Calculations on In6GaN7 [R3] (-2.4% uniaxial strain along [1-100]) with HSE06 yield a calculated minimum direct band gap of 0.684 eV.
With r2SCAN+D4, we obtain for AlB2N3 [P63mc] a calculated minimum direct band gap of 5.776 eV.
With HSE06, we obtain for double perovskite Ba2UZnO6 (+4.5% isotropic strain within the (001) plane) a calculated minimum direct band gap of 3.569 eV.
Calculations on Pb3SeSI2 [Cm] with HSE06 yield a calculated minimum direct band gap of 1.966 eV.